Calculated properties

1. the reaction MoF5* + SiCl3* → MoF4* + SiCl3F* on Si-terminated hexagonal MoSi2(10-11): harmonic transition-state theory on r2SCAN+rVV10//rev-vdW-DF2 (remark: the same calculation in rev-vdW-DF2 missed its lab check on barriers; the surface itself rearranges; further bonds break past the saddle) log10 of the forward rate constant in s⁻¹ (200 °C, per site at unit coverages) -3.8, log10 of the forward rate constant in s⁻¹ (300 °C, per site at unit coverages) -0.7, log10 of the forward rate constant in s⁻¹ (400 °C, per site at unit coverages) 1.4, log10 of the backward rate constant in s⁻¹ (300 °C, per site at unit coverages) -2.5
2. the gas-phase reaction ZnI2 + HF → ZnFI + HI: ωB97M(2)//PBE0-D3(BJ) (remark: not checked against measurements; the saddle lies below the separated products; the barrier from the reactants' complex may be much higher) activation enthalpy at 298 K (one step, from separated reactants) 66.0 kJ/mol
3. amorphous TiO2, one He atom, at one cell's lowest site, centred 2.32 Å from the nearest atom of the undisturbed glass, closest contact He to O 2.40 Å: PBE0-D3(BJ) on r2SCAN+rVV10 geometries (remark: not checked against measurements; a learned potential made the glass) solution energy (from the free gas, negative if bound) 0.14 eV
4. vitreous Si2N2O, one Ne atom, saddle point at the diffusion bottleneck in one simulation cell, ring of 5 Si + 4 N + 1 O, center 1.85 Å from the nearest unperturbed host atom, closest contact d(Ne–O) = 2.19 Å: r2SCAN+rVV10 (remark: a learned potential made the glass) Bader charge of Ne -0.07 e, largest displacement of an atom of the glass 0.37 Å, strain energy of the glass 0.67 eV
5. wurtzite GaN with Be on 4.17% of the cation sites and O on 4.17% of the anion sites, stress-free, one quasi-random Ga46Be2N46O2 cell: DFT (PBEsol) (remark: not checked against measurements) electromechanical coupling kt² 1.6 %
6. Ga2S3 monolayer (α-In2Se3 prototype), ε_biaxial = +1%, optimised from a polar initial guess, 4-coordinated metal side down and 6-coordinated side up: HSE06 on r2SCAN+rVV10 geometries (remark: not checked against measurements) out-of-plane 2D polarization (positive upward) -14.45 pC/m, electrostatic potential step (vacuum above minus below) -1.632 V
7. *CH3CHCH → *CH3CCH + *H on the Al/Rh-terminated RhAl(110) facet: optB88-vdW//rev-vdW-DF2 (remark: not checked against measurements) reaction energy (each species adsorbed separately) -0.38 eV
8. bare wurtzite ZnO(10-10), ordered monolayer of the phosphonic acid C12H27O3P (R-PO(OH)2 → RPO3H* + H*, R = dodecyl, H* on a surface anion): optB88-vdW on rev-vdW-DF2 geometries (remark: not checked against measurements; a small difference, which magnifies errors; at one density or more, protons moved, so the layer isn't quite the equation's product) reaction energy per added molecule (on going from 2.39 to 2.98 per nm², negative if favourable) -3.9 eV
9. amorphous In-Ga-Zn oxide (In:Ga:Zn = 5:1:6), Zn atom (bonded to 4 O at 1.96 to 2.10 Å), defect-free, quenched sample 4: r2SCAN with semicore states (remark: such values missed their lab check; a learned potential made the glass) quadrupole coupling C_Q of ⁶⁷Zn 17.4 MHz
10. monoclinic HfO2(-111) with hydroxyl coverages of 2.3 OH/nm² (terminal) and 2.3 OH/nm² (bridging), reaction O-H* + Ta(NtBu)(NEt2)3 → O-Ta(NtBu)(NEt2)2* + HNEt2 (first ligand exchange), A = 1.31 nm² per surface cell: RPBE//r2SCAN+rVV10 (remark: not checked against measurements) adsorption energy before reaction (negative if bound) 1.64 eV, reaction energy (from the separated reactants to the separated products) 0.56 eV, reaction energy (from the separated reactants to the separated products, at the best site found) 0.32 eV, reaction energy (from the separated reactants to the adsorbed products, before desorption) 1.13 eV, desorption energy of the gaseous product -0.57 eV
11. intermediate in the aqueous cleavage of the Si-O bond of Si(OH)3-OB(OH)3⁻ (a cluster model of borosilicate glass) by OH⁻, 3 further explicit waters, etchant at 1 mol/L, associative path; at this point: adduct: ωB97M-V/SMD//B3LYP-D4 (remark: continuum solvation is poor at so high a charge) Si-O Wiberg bond order (bond to the leaving group) 0.67, intrinsic atomic orbital charge on the central Si 1.85 e, intrinsic atomic orbital charge on the leaving O -0.90 e
12. lanthanum-doped wurtzite AlN (16.7% of cation sites), fully relaxed Al40La8N48 supercell, one special quasi-random structure: HSE06 hybrid DFT (remark: this method missed its lab check) computed band gap (counting any defect levels) 3.63 eV
13. Al impurity at the Σ9 (114)[1-10] symmetric tilt grain boundary in face-centered cubic Cu, Cu substitutional site, 3.2 Å off the boundary plane, 1 solute/1.08 nm²: r2SCAN meta-GGA (remark: this method missed its lab check) segregation energy from a substitutional site in bulk Cu (negative if bound) 0.03 eV
14. rutile germanium oxide (space group P42/mnm), germanium vacancy, charge -1, spin 1/2, about Cs symmetry, nucleus: Ge with 6 O at 1.85 to 1.93 Å, 2.7 Å from the atom with the most spin: HSE06 hybrid DFT (remark: the state is in doubt) quadrupole coupling eQVzz/h of ⁷³Ge 12.5 MHz, field-gradient asymmetry η 0.37, net spin on the atom (in its Voronoi cell) -0.001 electrons, net s spin on the atom (in its PAW sphere) -0.001 electrons, net p spin on the atom (in its PAW sphere) -0.001 electrons
15. zinc-blende silicon carbide, hydrogen-on-carbon substitution, charge state 0, 1 unpaired spin, H displaced from the lattice site: HSE06 (partly with r2SCAN force constants) + T-matrix (remark: not checked against measurements; leaves out scattering by the defect's spin or reorientation; from a small supercell, whose images affect the defect strongly) resonant phonon-scattering frequency 4.2 THz
16. atomic F adsorbed on Si-terminated MnP-type RhSi(011) (axes b < a < c): rev-vdW-DF2 zero-point energy change on adsorption 0.06 eV, net Bader charge on the adsorbate -0.86 e, work function change on adsorption (one adsorbate per 1.58 nm²) 0.25 eV, highest harmonic wavenumber of the adsorbate 620 cm-1
17. H-covered Si(001)-2×1, reaction SnH4(g) + H* → SnH3* + H2(g) (exchange with a surface group; the two bonds swap partners) at a surface Ge atom next to Si, 2.36 nm² cell: transition-state theory on HSE06-D3(BJ)//r2SCAN+rVV10 (remark: not checked against measurements) log10 of the rate of crossing the barrier in s⁻¹ (from the gas at 1 Torr, per free site, 400 °C) -8.6, log10 of the rate of crossing the barrier in s⁻¹ (from the gas at 1 Torr, per free site, 600 °C) -5.8, log10 of the rate of crossing the barrier in s⁻¹ (from the gas at 1 Torr, per free site, 800 °C) -4.1, log10 of the rate of crossing the barrier in s⁻¹ (from the gas at 1 Torr, per free site, 1000 °C) -2.8, log10 of the rate constant of crossing the barrier in s⁻¹ (from the adsorbed state, 400 °C) -1.3, log10 of the rate constant of crossing the barrier in s⁻¹ (from the adsorbed state, 600 °C) 1.8
18. amorphous-phase Ga2O3, O atom (bonded to 4 Ga; 3.01 Å from the defect) at interstitial H (charge -1; as H on metal; nearest metals Ga at 1.5 Å, Ga at 2.7 Å, Ga at 2.9 Å, Ga at 3.1 Å and Ga at 3.4 Å): r2SCAN meta-GGA (remark: not checked against measurements; a learned potential made the glass; usually not the lowest form at this charge; without the cell's charged background, about 0.2 eV higher per unit of positive charge; with the core hole its sign may differ) initial-state O 1s binding-energy shift (relative to its element's mean in the defect-free film) -0.18 eV, initial-state O 1s binding-energy shift (relative to the same atom without the defect) 0.01 eV
19. titanium mononitride (space group Fm-3m), one Cl atom captured by the Ti monovacancy, chlorine with 6 N and 4 Ti in its coordination shell: r2SCAN meta-GGA vibrational energy ħω of Cl in the fixed host (lowest of three modes) 38 meV, vibrational energy ħω of Cl in the fixed host (middle of three modes) 38 meV, vibrational energy ħω of Cl in the fixed host (highest of three modes) 51 meV
20. amorphous multicomponent oxide with In, Ga and Zn cations in a mole ratio of 1:1:2, Zn atom (bonded to 4 O; 2.88 Å from the defect) at interstitial H (charge -1; as a hydroxyl; nearest metals Zn at 2.5 Å, In at 2.6 Å, Zn at 2.6 Å, Zn at 2.9 Å and Zn at 3.0 Å): r2SCAN meta-GGA (remark: such values missed their lab check; a learned potential made the glass; it may ionize in a larger cell; metals trap two of the electrons, and in HSE06 such forms are almost never as stable as charge +1; includes a lasting rearrangement of the glass) quadrupole coupling C_Q of ⁶⁷Zn -14.6 MHz, field-gradient asymmetry η 0.66
21. unmodified tantalum (110), ordered monolayer of the carboxylic acid C5H10O2 (R-COOH → RCOO* + ½ H2, R = butyl): r2SCAN+rVV10 on rev-vdW-DF2 geometries (remark: this kind of calculation missed its lab check; at one density or more, a carboxylate has bent over, and binds through its carbon too) packing density with the lowest energy per molecule (out of 3.72, 4.35 and 5.21) 4.35 molecules/nm²
22. formation of RuO3(SiH2ClO)Cl from RuO4 and SiH2Cl2 via gas-phase addition: ωB97X-D3(BJ) (remark: a species has a lower, rearranged form) Hirshfeld charge on the Ru in the product 1.02 e, Hirshfeld charge on the Si in the product 0.39 e
23. gaseous Sn(O)Me2⁺, doublet, cation of: dimethyloxotin: ωB97X-D3(BJ) (remark: the ion is at best metastable) zero-point energy 2.032 eV
24. CH3C(O)NCH2/Ru(10-15): detailed balance with unit sticking on r2SCAN+rVV10//rev-vdW-DF2 (remark: the same calculation in rev-vdW-DF2 missed its lab check on binding energies) log10 of the desorption rate constant in s⁻¹ (200 °C) -19.2, log10 of the desorption rate constant in s⁻¹ (300 °C) -12.6, log10 of the desorption rate constant in s⁻¹ (400 °C) -8.1
25. a free-standing (011) film of 4 cation layers cut from polar orthorhombic (Pca21) ZrO2, polar axis c, 1×2 cell, with 1 × (O²⁻ added on the positive face and O²⁻ taken off on the negative face) per 76 Å² cell, faces named by its polarization as cut: one-shot HSE06 on r2SCAN+rVV10 orbitals and geometries (remark: not checked against measurements; the film left that phase as it relaxed, and what it became depends on the search) excess energy per surface area (mean of both faces, relative to the crystal) 1.302 J/m², energy relative to the bulk monoclinic (P21/c) phase 831.0 meV per cation
26. one added water molecule (whole or as two hydroxyls) in amorphous In-Ga oxide (In:Ga = 1:5), at a site beside a void where it rests at charge 0 as two hydroxyls, with O bonded to Ga at 1.96 Å, Ga at 2.25 Å, In at 2.31 Å, and O bonded to Ga at 1.91 Å, Ga at 1.96 Å, Fermi level at the conduction band minimum, against water vapour: HSE06 (relaxed in HSE06) (remark: a learned potential made the glass; not checked against measurements, and a related check on crystals missed; without dispersion; one site in one model) formation energy (charge 0) -0.29 eV
27. free pair of neutral lithium and magnesium atoms, minimum-energy electronic state among those found: scalar-relativistic r2SCAN highest occupied orbital energy (0.6 Å apart) -3.62 eV, highest occupied orbital energy (0.7 Å apart) -3.73 eV, highest occupied orbital energy (0.8 Å apart) -3.84 eV, highest occupied orbital energy (0.9 Å apart) -3.90 eV, highest occupied orbital energy (1 Å apart) -3.90 eV, highest occupied orbital energy (1.1 Å apart) -3.85 eV
28. amorphous-phase InGaZnO4, O atom (neighbours Ga at 1.93 Å (which has 4 O), Zn at 1.96 Å (3 O), In at 2.13 Å (5 O), In at 2.48 Å (5 O); 2.03 Å from the defect) at an O vacancy (charge +2; the missing O was bonded to 2 In and 1 Zn; nearest metals In at 1.9 Å, In at 2.3 Å, Zn at 2.4 Å, Ga at 3.4 Å and Ga at 3.5 Å), spectrum broadened by 1 eV, photon energies calibrated using the experimental ZnO peak: r2SCAN with a full core hole (remark: such values missed their lab check; a learned potential made the glass; includes a lasting rearrangement of the glass) onset of the O K-edge absorption (where the cross-section reaches 0.25 Mb) 532.10 eV, centroid of the O K-edge absorption (over 528 to 548 eV) 538.25 eV, peak energy of the O K-edge absorption (1st of 2 peaks) 534.0 eV, peak energy of the O K-edge absorption (2nd of 2 peaks) 537.8 eV
29. native copper oxide modeled as Cu2O(100) with 5.6 bridging OH nm⁻², reaction MoO2Br2 → MoO2Br* + Br* (with one of the surface's OH pulled off it and onto the Mo), A = 1.43 nm² per cell: rev-vdW-DF2//r2SCAN+rVV10 (remark: not checked against measurements) reaction energy (from the separated reactants to the adsorbed products) -1.50 eV
30. hydroxylated α-Al2O3(0001) surface (15.3 bridging OH nm⁻²), reaction O-H* + O-Co(C5H5)* → (O)2Co* + CpH (later ligand exchange; following O-H* + CoCp2 → O-Co(C5H5)* + CpH; the grafted Co is bonded to one O and two OH of the surface), A = 1.37 nm² per surface cell: transition-state theory on rev-vdW-DF2//r2SCAN+rVV10 (remark: r2SCAN+rVV10 missed its lab check on barriers; a spin crossing wasn't calculated; the products lie above the transition state; the reference surface isn't in its lowest form; the surface rearranged as it relaxed) log10 of the rate constant of crossing the barrier in s⁻¹ (from the start of the path, 100 °C) -3.0, log10 of the rate constant of crossing the barrier in s⁻¹ (from the start of the path, 200 °C) 0.2, log10 of the rate constant of crossing the barrier in s⁻¹ (from the start of the path, 300 °C) 2.3, log10 of the rate constant of crossing the barrier in s⁻¹ (from the start of the path, 400 °C) 3.8
31. fourth transition state in the aqueous cleavage of the Si-N bond of Si(NH2)3-NHSiH3 (a cluster model of silicon nitride) by water (helped by acetic acid), 3 further explicit waters, etchant at 1 mol/L, associative path; at this point: Si-N breaks: B3LYP-D4/C-PCM Si-N distance (bond to the leaving group) 2.839 Å, magnitude of the imaginary frequency 62 cm-1
32. Ag_3 cluster on the clean NiAl(110) surface, lowest-energy structure found, unreacted with the surface: r2SCAN+rVV10 (remark: this method missed its lab check) binding energy per atom against isolated adatoms (positive if bound) 0.07 eV, energy to detach one atom as an isolated adatom 0.11 eV, energy per atom relative to the bulk metal 0.26 eV, binding energy per atom against free atoms (positive if bound) 2.91 eV